Relaxed structures from a DFT study of these cases:
- B on Si's site with added H near the interface of pseudomorphic Si0.75Ge0.25 on Si(001)
- B on Si's site near the interface of pseudomorphic Si0.75Ge0.25 on Si(001)

They can include metastable forms and reference structures, such as a clean host or a free molecule. Learned potentials proposed many of the starting structures, and made any amorphous part.

A periodic cell (BGe30Si209, charge -1), relaxed in HSE06:
240
Lattice="12.174 0 0 0 12.174 0 0 0 32.9198" pbc="T T T"
Si 7.917 0.601 0.664
Si 11.563 1.857 0.674
Si 3.036 3.031 0.693
Si 6.676 4.286 0.666
Ge 10.339 5.477 0.693
Si 1.828 6.684 0.693
Si 5.468 7.926 0.687
Ge 9.119 9.135 0.694
Ge 0.631 10.308 0.673
Si 4.274 11.563 0.695
Si 2.404 4.85 2.046
Si 6.105 6.109 2.036
Ge 0.014 0.027 2.073
Si 3.661 1.214 2.063
Ge 7.309 2.444 2.066
Si 10.966 3.635 2.09
Si 9.75 7.31 2.107
Si 1.231 8.479 2.096
Si 4.857 9.738 2.073
Si 8.471 10.981 2.071
Si 5.469 1.796 3.45
Si 0.601 4.277 3.449
Ge 4.248 5.497 3.426
Si 7.909 6.71 3.424
Si 6.67 10.355 3.449
Si 1.867 0.611 3.456
Si 9.163 3.029 3.466
Si 11.581 7.894 3.467
Si 3.04 9.136 3.456
Ge 10.305 11.57 3.486
Si 6.088 0.004 4.832
Ge 8.533 4.88 4.847
Si 3.61 7.319 4.834
Si 7.295 8.517 4.78
Si 10.974 9.709 4.822
Si 2.468 10.975 4.817
Si 9.719 1.246 4.889
Ge 1.209 2.435 4.862
Ge 4.869 3.626 4.87
Si 0.004 6.078 4.851
Si 7.886 0.643 6.221
Si 1.822 6.682 6.222
Ge 5.48 7.883 6.201
Ge 9.134 9.079 6.199
Ge 0.62 10.369 6.22
Si 4.262 11.618 6.197
Si 11.533 1.827 6.27
Si 3.029 3.05 6.283
Si 6.707 4.252 6.261
Si 10.383 5.464 6.251
Si -0.001 0.03 7.645
Si 3.656 1.226 7.621
Si 7.303 2.44 7.623
Si 10.958 3.651 7.642
Si 2.428 4.878 7.626
Si 6.08 6.051 7.627
Si 9.721 7.247 7.621
Si 1.208 8.498 7.583
Ge 4.882 9.787 7.599
Ge 8.539 10.977 7.615
Si 1.833 0.632 8.995
Si 5.476 1.855 8.985
Si 9.124 3.031 9.002
Si 0.614 4.266 9.007
Si 4.261 5.442 8.994
Si 7.903 6.647 8.98
Ge 11.554 7.915 9.009
Ge 3.005 9.144 9.006
Si 6.71 10.356 9.008
Si 10.376 11.577 9.03
Ge 6.117 0.029 10.387
Si 9.731 1.214 10.377
Si 1.254 2.454 10.368
Si 4.866 3.644 10.391
Si 8.483 4.843 10.363
Si 0.026 6.075 10.394
Ge 3.659 7.266 10.418
Ge 7.315 8.503 10.388
Si 10.952 9.764 10.421
Si 2.375 10.988 10.382
Ge 10.318 5.509 11.748
Si 7.953 0.63 11.802
Ge 11.59 1.798 11.759
Si 3.045 3.054 11.771
Si 6.686 4.256 11.766
Si 1.808 6.671 11.806
Si 5.498 7.87 11.81
Si 9.137 9.164 11.794
Si 0.607 10.342 11.781
Ge 4.22 11.578 11.776
Si 7.321 2.455 13.143
Si 1.238 8.524 13.138
Si 3.611 1.242 13.165
Ge 10.953 3.66 13.196
Si 2.447 4.863 13.165
Si 6.093 6.059 13.177
Si 9.695 7.34 13.157
Ge 4.88 9.712 13.201
Si 8.531 10.975 13.172
Si 0.011 12.134 13.179
Si 1.828 0.572 14.537
Ge 5.478 1.829 14.549
Si 0.648 4.258 14.543
Si 4.26 5.474 14.549
Si 7.903 6.703 14.547
Ge 11.553 7.948 14.529
Si 10.356 11.56 14.54
Si 9.087 3.076 14.562
Si 3.017 9.103 14.571
Si 6.733 10.358 14.572
Ge 9.723 1.227 15.939
Ge 1.23 2.416 15.942
Si 4.866 3.677 15.95
Si 8.504 4.892 15.935
Si 3.655 7.292 15.928
Si 7.313 8.524 15.926
Si 10.947 9.775 15.946
Si 2.432 10.94 15.922
Ge 0.018 6.073 15.951
Si 6.091 12.15 15.95
Si 7.888 0.59 17.337
Si 3.072 3.045 17.336
Si 6.686 4.281 17.31
Si 10.321 5.468 17.317
Si 1.862 6.703 17.333
Si 5.481 7.919 17.286
Si 9.131 9.131 17.3
Si 0.609 10.357 17.302
Si 4.253 11.552 17.293
Si 11.561 1.837 17.351
Si 3.652 1.196 18.68
Si 7.296 2.442 18.666
Si 10.956 3.67 18.699
Si 2.441 4.869 18.689
Si 6.067 6.103 18.678
Si 9.741 7.308 18.666
Si 1.222 8.532 18.675
Si 4.865 9.735 18.66
Si 8.534 10.943 18.689
Si 0.003 12.171 18.682
Si 5.477 1.827 20.031
Si 9.124 3.039 20.034
Si 7.908 6.702 20.022
Si 11.566 7.91 20.033
Si 3.048 9.138 20.038
Si 6.693 10.342 20.025
Si 1.824 0.585 20.055
Si 0.614 4.291 20.06
Si 4.241 5.504 20.061
Si 10.372 11.539 20.056
Si 9.744 1.207 21.385
Si 1.217 2.436 21.384
Si 4.863 3.659 21.387
Si 8.522 4.873 21.383
Si 0.04 6.13 21.436
Si 3.596 7.321 21.437
Si 7.301 8.521 21.389
Si 11.012 9.723 21.435
Si 2.399 10.921 21.436
Si 6.084 12.171 21.384
Si 7.914 0.598 22.739
Si 11.579 1.787 22.743
Si 3.026 3.086 22.745
Si 6.694 4.267 22.739
Si 10.358 5.479 22.733
Si 5.465 7.928 22.735
Si 9.142 9.115 22.733
Si 4.251 11.569 22.737
Si 1.756 6.911 22.894
Si 0.679 10.136 22.892
Si 3.633 1.234 24.087
Si 7.305 2.433 24.09
Si 10.973 3.639 24.086
Si 2.417 4.949 24.074
Si 6.099 6.104 24.093
Si 9.815 7.319 24.105
B 1.217 8.524 24.09
Si 4.793 9.725 24.105
Si 8.509 10.937 24.094
Si 0.015 12.098 24.073
Si 11.777 7.984 25.284
Si 2.831 9.064 25.283
Si 1.81 0.6 25.445
Si 5.471 1.825 25.441
Si 9.137 3.043 25.442
Si 0.621 4.274 25.445
Si 4.26 5.489 25.442
Si 7.952 6.709 25.433
Si 6.656 10.332 25.435
Si 10.348 11.555 25.446
Si 0.01 6.144 26.744
Si 3.611 7.345 26.739
Si 10.996 9.7 26.744
Si 2.422 10.904 26.741
Si 9.741 1.214 26.799
Si 1.217 2.438 26.794
Si 4.867 3.656 26.793
Si 8.525 4.873 26.795
Si 7.306 8.52 26.794
Si 6.078 12.166 26.795
Si 10.365 5.502 28.122
Si 1.829 6.696 28.137
Si 5.451 7.917 28.114
Si 9.157 9.126 28.121
Si 0.608 10.353 28.138
Si 4.237 11.54 28.125
Si 7.907 0.606 28.15
Si 11.567 1.834 28.158
Si 3.044 3.042 28.154
Si 6.693 4.26 28.151
Si 0.006 0 29.507
Si 3.646 1.202 29.498
Si 7.298 2.431 29.512
Si 10.96 3.674 29.503
Si 2.434 4.875 29.506
Si 6.061 6.093 29.491
Si 9.733 7.304 29.499
Si 1.221 8.525 29.498
Si 4.872 9.732 29.496
Si 8.536 10.95 29.496
Si 7.893 6.701 30.848
Si 1.828 0.608 30.874
Si 5.469 1.817 30.872
Si 9.128 3.049 30.863
Si 0.616 4.267 30.871
Si 4.253 5.479 30.877
Si 11.565 7.91 30.852
Si 3.052 9.123 30.864
Si 6.698 10.345 30.854
Si 10.353 11.575 30.864
Si 9.744 1.225 32.234
Si 1.219 2.438 32.234
Si 4.853 3.648 32.238
Si 8.487 4.872 32.21
Si 0.018 6.101 32.225
Si 3.647 7.304 32.247
Si 7.272 8.515 32.218
Si 10.954 9.736 32.199
Si 2.477 10.958 32.219
Si 6.091 12.165 32.232

A periodic cell (BGe30HSi209, charge -2), relaxed in r2SCAN:
241
Lattice="12.174 0 0 0 12.174 0 0 0 32.9198" pbc="T T T"
Si 7.912 0.611 0.682
Si 11.559 1.865 0.69
Si 3.034 3.044 0.709
Si 6.676 4.296 0.686
Ge 10.336 5.487 0.708
Si 1.824 6.695 0.708
Si 5.467 7.936 0.704
Ge 9.117 9.144 0.71
Ge 0.625 10.318 0.689
Si 4.266 11.575 0.714
Ge 0.009 0.035 2.086
Si 3.655 1.225 2.08
Ge 7.306 2.452 2.08
Si 10.963 3.644 2.103
Si 2.403 4.86 2.061
Si 6.102 6.117 2.052
Si 9.745 7.318 2.119
Si 1.226 8.488 2.11
Si 4.854 9.747 2.087
Si 8.47 10.988 2.083
Ge 4.247 5.504 3.438
Si 7.907 6.716 3.437
Si 1.861 0.618 3.467
Si 5.467 1.804 3.459
Si 9.16 3.036 3.475
Si 0.599 4.283 3.458
Si 11.577 7.901 3.477
Si 3.038 9.143 3.467
Si 6.67 10.36 3.459
Ge 10.304 11.575 3.496
Si 6.087 0.009 4.839
Si 3.609 7.324 4.843
Si 7.294 8.522 4.792
Si 10.971 9.715 4.83
Si 2.464 10.98 4.825
Si 9.719 1.25 4.893
Ge 1.207 2.441 4.868
Ge 4.868 3.632 4.876
Ge 8.529 4.884 4.855
Si 0.001 6.082 4.857
Si 7.888 0.643 6.225
Si 1.821 6.685 6.226
Ge 5.479 7.887 6.208
Ge 9.135 9.083 6.206
Ge 0.62 10.37 6.225
Si 4.261 11.619 6.202
Si 11.534 1.829 6.272
Si 3.03 3.053 6.285
Si 6.705 4.256 6.266
Si 10.38 5.468 6.255
Si -0.001 0.03 7.646
Si 3.657 1.227 7.621
Si 7.304 2.441 7.622
Si 10.958 3.652 7.642
Si 2.429 4.879 7.626
Si 6.08 6.054 7.629
Si 9.721 7.25 7.622
Si 1.208 8.499 7.586
Ge 4.882 9.787 7.602
Ge 8.538 10.978 7.617
Si 1.836 0.629 8.992
Si 5.479 1.854 8.983
Si 9.127 3.03 9
Si 0.615 4.265 9.004
Si 4.262 5.444 8.992
Si 7.905 6.647 8.979
Ge 11.556 7.914 9.006
Ge 3.007 9.142 9.003
Si 6.712 10.353 9.005
Si 10.377 11.575 9.027
Ge 6.12 0.026 10.381
Si 9.733 1.211 10.372
Si 1.257 2.45 10.362
Si 4.869 3.643 10.387
Si 8.488 4.841 10.361
Si 0.027 6.073 10.389
Ge 3.66 7.266 10.414
Ge 7.313 8.5 10.383
Si 10.953 9.759 10.415
Si 2.38 10.984 10.377
Ge 11.596 1.792 11.747
Ge 10.323 5.503 11.741
Si 7.955 0.625 11.793
Si 3.049 3.05 11.766
Si 6.692 4.253 11.761
Si 1.811 6.668 11.797
Si 5.499 7.869 11.803
Si 9.138 9.155 11.783
Si 0.611 10.337 11.771
Ge 4.224 11.574 11.767
Si 7.327 2.448 13.133
Si 9.698 7.331 13.144
Si 1.242 8.519 13.129
Si 3.618 1.234 13.155
Ge 10.962 3.65 13.18
Si 2.45 4.858 13.156
Si 6.097 6.055 13.165
Ge 4.882 9.707 13.189
Si 8.53 10.963 13.156
Si 0.014 12.128 13.165
Si 1.833 0.563 14.522
Ge 5.485 1.819 14.536
Si 9.101 3.063 14.542
Si 0.652 4.249 14.53
Si 4.266 5.466 14.537
Si 7.909 6.696 14.532
Ge 11.556 7.939 14.514
Si 10.357 11.546 14.519
Si 3.023 9.098 14.558
Si 6.735 10.351 14.558
Ge 9.721 1.206 15.915
Ge 1.233 2.404 15.923
Si 4.874 3.666 15.933
Si 8.522 4.88 15.908
Ge 0.021 6.065 15.932
Si 3.661 7.286 15.913
Si 7.317 8.517 15.912
Si 10.949 9.763 15.93
Si 2.435 10.933 15.909
Si 6.094 12.142 15.939
Si 7.894 0.58 17.323
Si 11.56 1.807 17.315
Si 3.077 3.03 17.312
Si 6.711 4.26 17.275
Si 10.329 5.462 17.3
Si 1.866 6.693 17.31
Si 5.486 7.911 17.272
Si 9.135 9.124 17.287
Si 0.61 10.347 17.285
Si 4.256 11.546 17.28
Si 6.106 6.082 18.631
Si 4.87 9.728 18.647
Si 3.653 1.187 18.669
Si 7.304 2.431 18.65
Si 10.944 3.636 18.651
Si 2.447 4.855 18.659
Si 9.744 7.303 18.654
Si 1.226 8.521 18.653
Si 8.535 10.933 18.677
Si 0.002 12.157 18.668
Si 1.823 0.569 20.043
Si 5.484 1.814 20.016
Si 9.127 3.032 20.022
Si 0.611 4.233 19.999
Si 4.286 5.459 19.996
Si 7.916 6.696 20.013
Si 11.57 7.924 20.018
Si 3.041 9.143 20.02
Si 6.694 10.336 20.016
Si 10.372 11.534 20.048
Si 12.146 6.056 21.334
Si 3.702 7.303 21.332
Si 9.74 1.203 21.38
Si 1.216 2.416 21.373
Si 4.877 3.644 21.374
Si 8.528 4.869 21.376
Si 7.302 8.517 21.383
Si 11.005 9.723 21.439
Si 2.4 10.915 21.439
Si 6.089 12.163 21.377
Si 1.908 6.485 22.563
Si 7.911 0.6 22.738
Si 11.566 1.812 22.737
Si 3.048 3.021 22.725
Si 6.702 4.261 22.735
Si 10.348 5.487 22.746
Si 5.478 7.921 22.75
Si 9.132 9.126 22.736
Si 4.261 11.552 22.731
Si 0.643 10.23 22.901
H 1.446 7.742 23.528
Si 3.647 1.202 24.096
Si 7.305 2.433 24.091
Si 10.961 3.651 24.092
Si 2.458 4.827 24.111
Si 6.109 6.096 24.094
Si 9.808 7.34 24.11
Si 4.787 9.722 24.11
Si 8.498 10.946 24.102
Si 12.168 12.159 24.099
B 1.12 8.784 24.294
Si 5.472 1.833 25.449
Si 7.952 6.718 25.445
Si 11.71 8.036 25.37
Si 2.846 9.136 25.365
Si 6.648 10.34 25.445
Si 1.808 0.628 25.46
Si 9.129 3.055 25.451
Si 0.601 4.29 25.459
Si 4.272 5.507 25.455
Si 10.33 11.577 25.461
Si 6.075 0.003 26.808
Si 9.73 1.232 26.816
Si 1.213 2.46 26.812
Si 4.865 3.666 26.806
Si 8.522 4.884 26.807
Si 0.007 6.163 26.764
Si 3.599 7.356 26.758
Si 7.296 8.53 26.806
Si 10.956 9.749 26.804
Si 2.418 10.962 26.796
Si 10.36 5.513 28.137
Si 5.445 7.928 28.13
Si 7.901 0.619 28.168
Si 11.562 1.847 28.172
Si 3.042 3.062 28.17
Si 6.69 4.274 28.165
Si 1.823 6.71 28.159
Si 9.125 9.145 28.162
Si 0.599 10.373 28.169
Si 4.244 11.571 28.163
Si 12.172 0.02 29.534
Si 3.644 1.229 29.528
Si 7.292 2.445 29.528
Si 10.956 3.685 29.519
Si 2.431 4.89 29.526
Si 6.057 6.105 29.508
Si 9.727 7.315 29.517
Si 1.213 8.54 29.522
Si 4.864 9.744 29.515
Si 8.516 10.97 29.528
Si 1.824 0.624 30.896
Si 5.467 1.838 30.896
Si 9.124 3.062 30.878
Si 0.611 4.279 30.888
Si 4.25 5.494 30.895
Si 7.889 6.711 30.866
Si 11.558 7.922 30.872
Si 3.046 9.137 30.885
Si 6.684 10.36 30.881
Si 10.345 11.588 30.885
Si 8.484 4.882 32.228
Si 0.013 6.11 32.241
Si 7.27 8.526 32.236
Si 10.949 9.747 32.216
Si 2.469 10.971 32.238
Si 6.08 0.006 32.254
Si 9.738 1.237 32.251
Si 1.215 2.452 32.253
Si 4.851 3.664 32.259
Si 3.644 7.316 32.264

A periodic cell (BGe30HSi209, charge -1, net moment 1 μB), relaxed in r2SCAN:
241
Lattice="12.174 0 0 0 12.174 0 0 0 32.9198" pbc="T T T"
Si 7.913 0.608 0.683
Si 11.56 1.862 0.692
Si 3.035 3.041 0.711
Si 6.677 4.293 0.687
Ge 10.337 5.483 0.709
Si 1.826 6.691 0.709
Si 5.468 7.932 0.705
Ge 9.118 9.14 0.711
Ge 0.626 10.315 0.69
Si 4.267 11.572 0.714
Ge 0.01 0.032 2.087
Si 3.657 1.221 2.08
Ge 7.307 2.449 2.082
Si 10.963 3.641 2.103
Si 2.404 4.857 2.063
Si 6.103 6.114 2.054
Si 9.747 7.315 2.119
Si 1.228 8.486 2.109
Si 4.856 9.744 2.087
Si 8.471 10.985 2.084
Ge 4.248 5.501 3.44
Si 7.909 6.713 3.438
Si 1.862 0.614 3.468
Si 5.468 1.801 3.462
Si 9.16 3.033 3.477
Si 0.6 4.279 3.46
Si 11.578 7.898 3.477
Si 3.039 9.139 3.468
Si 6.671 10.357 3.461
Ge 10.305 11.571 3.497
Si 6.088 0.006 4.841
Si 3.611 7.321 4.844
Si 7.295 8.519 4.793
Si 10.972 9.712 4.831
Si 2.465 10.977 4.827
Si 9.719 1.246 4.894
Ge 1.208 2.438 4.87
Ge 4.868 3.629 4.878
Ge 8.53 4.88 4.856
Si 0.003 6.08 4.858
Si 7.888 0.64 6.226
Si 1.822 6.682 6.228
Ge 5.48 7.884 6.208
Ge 9.135 9.08 6.206
Ge 0.62 10.367 6.226
Si 4.262 11.615 6.204
Si 11.535 1.825 6.273
Si 3.03 3.049 6.286
Si 6.706 4.253 6.266
Si 10.381 5.465 6.255
Si 0 0.026 7.646
Si 3.657 1.224 7.622
Si 7.304 2.438 7.624
Si 10.958 3.649 7.643
Si 2.429 4.876 7.628
Si 6.081 6.051 7.629
Si 9.722 7.247 7.623
Si 1.209 8.497 7.587
Ge 4.882 9.784 7.603
Ge 8.539 10.974 7.618
Si 1.836 0.626 8.993
Si 5.478 1.85 8.985
Si 9.127 3.027 9.001
Si 0.616 4.262 9.006
Si 4.263 5.441 8.994
Si 7.905 6.645 8.98
Ge 11.556 7.91 9.007
Ge 3.007 9.139 9.004
Si 6.712 10.35 9.006
Si 10.377 11.571 9.027
Ge 6.119 0.022 10.382
Si 9.734 1.208 10.373
Si 1.257 2.447 10.364
Si 4.869 3.64 10.388
Si 8.488 4.839 10.361
Si 0.027 6.07 10.39
Ge 3.66 7.264 10.414
Ge 7.314 8.498 10.383
Si 10.954 9.756 10.415
Si 2.38 10.981 10.378
Ge 11.595 1.789 11.749
Ge 10.323 5.5 11.742
Si 7.954 0.621 11.793
Si 3.049 3.046 11.767
Si 6.691 4.249 11.761
Si 1.811 6.665 11.798
Si 5.5 7.866 11.802
Si 9.138 9.152 11.784
Si 0.61 10.334 11.773
Ge 4.224 11.571 11.768
Si 7.326 2.445 13.134
Si 9.699 7.328 13.146
Si 1.242 8.516 13.13
Si 3.618 1.231 13.156
Ge 10.961 3.648 13.181
Si 2.45 4.855 13.157
Si 6.096 6.052 13.166
Ge 4.883 9.704 13.189
Si 8.53 10.961 13.157
Si 0.014 12.125 13.167
Si 1.832 0.561 14.523
Ge 5.485 1.816 14.537
Si 9.101 3.06 14.543
Si 0.651 4.246 14.531
Si 4.266 5.463 14.538
Si 7.909 6.693 14.534
Ge 11.556 7.936 14.515
Si 10.357 11.543 14.521
Si 3.023 9.095 14.559
Si 6.735 10.349 14.559
Ge 9.722 1.204 15.915
Ge 1.232 2.402 15.924
Si 4.874 3.662 15.933
Si 8.521 4.877 15.91
Ge 0.021 6.062 15.934
Si 3.662 7.283 15.914
Si 7.317 8.514 15.913
Si 10.95 9.76 15.931
Si 2.435 10.93 15.91
Si 6.094 12.14 15.94
Si 7.894 0.577 17.323
Si 11.56 1.805 17.317
Si 3.077 3.026 17.312
Si 6.71 4.257 17.277
Si 10.329 5.459 17.302
Si 1.866 6.69 17.311
Si 5.486 7.909 17.273
Si 9.135 9.121 17.288
Si 0.61 10.345 17.285
Si 4.256 11.543 17.281
Si 6.105 6.08 18.634
Si 4.87 9.726 18.65
Si 3.654 1.185 18.669
Si 7.304 2.428 18.651
Si 10.944 3.632 18.653
Si 2.447 4.852 18.659
Si 9.744 7.3 18.656
Si 1.227 8.518 18.653
Si 8.536 10.93 18.678
Si 0.002 12.154 18.669
Si 1.824 0.566 20.043
Si 5.484 1.811 20.017
Si 9.127 3.029 20.023
Si 0.611 4.229 19.999
Si 4.286 5.455 19.998
Si 7.916 6.694 20.015
Si 11.571 7.921 20.018
Si 3.04 9.139 20.021
Si 6.694 10.333 20.018
Si 10.372 11.531 20.048
Si 12.145 6.054 21.335
Si 3.702 7.3 21.334
Si 9.74 1.2 21.38
Si 1.216 2.413 21.374
Si 4.879 3.64 21.375
Si 8.527 4.867 21.377
Si 7.302 8.515 21.384
Si 11.005 9.721 21.44
Si 2.401 10.913 21.44
Si 6.089 12.161 21.378
Si 1.905 6.482 22.568
Si 7.912 0.597 22.74
Si 11.567 1.809 22.738
Si 3.05 3.017 22.725
Si 6.703 4.258 22.736
Si 10.348 5.483 22.748
Si 9.133 9.123 22.737
Si 4.261 11.549 22.733
Si 5.478 7.918 22.751
Si 0.644 10.229 22.901
H 1.459 7.742 23.525
Si 3.648 1.199 24.097
Si 7.306 2.43 24.094
Si 10.962 3.648 24.093
Si 2.46 4.823 24.113
Si 6.111 6.093 24.096
Si 9.81 7.337 24.11
Si 4.789 9.72 24.111
Si 8.5 10.944 24.103
Si 12.168 12.156 24.101
B 1.124 8.781 24.291
Si 7.953 6.715 25.446
Si 11.711 8.032 25.37
Si 2.849 9.134 25.366
Si 6.65 10.337 25.446
Si 1.809 0.625 25.461
Si 5.472 1.83 25.45
Si 9.13 3.052 25.453
Si 0.601 4.286 25.46
Si 4.273 5.504 25.456
Si 10.33 11.575 25.463
Si 6.076 0.001 26.81
Si 9.731 1.229 26.818
Si 1.214 2.457 26.814
Si 4.866 3.663 26.807
Si 8.523 4.881 26.808
Si 0.009 6.16 26.765
Si 3.6 7.353 26.759
Si 7.298 8.527 26.806
Si 10.959 9.747 26.805
Si 2.419 10.96 26.799
Si 10.362 5.51 28.138
Si 5.446 7.925 28.13
Si 7.901 0.617 28.17
Si 11.563 1.844 28.174
Si 3.043 3.059 28.172
Si 6.692 4.271 28.167
Si 1.824 6.707 28.161
Si 9.127 9.142 28.162
Si 0.6 10.37 28.171
Si 4.245 11.568 28.164
Si 0 0.017 29.535
Si 3.646 1.226 29.529
Si 7.293 2.443 29.53
Si 10.957 3.683 29.521
Si 2.432 4.887 29.528
Si 6.059 6.103 29.508
Si 9.729 7.312 29.518
Si 1.215 8.537 29.523
Si 4.866 9.741 29.516
Si 8.518 10.967 29.528
Si 1.825 0.621 30.897
Si 5.468 1.835 30.898
Si 9.125 3.059 30.879
Si 0.612 4.276 30.889
Si 4.252 5.49 30.896
Si 7.89 6.708 30.867
Si 11.559 7.919 30.873
Si 3.048 9.134 30.886
Si 6.686 10.356 30.881
Si 10.345 11.585 30.887
Si 8.486 4.879 32.229
Si 0.014 6.108 32.243
Si 7.272 8.523 32.237
Si 10.95 9.744 32.219
Si 2.47 10.968 32.239
Si 6.082 0.003 32.254
Si 9.739 1.234 32.253
Si 1.216 2.449 32.255
Si 4.852 3.661 32.261
Si 3.645 7.313 32.265
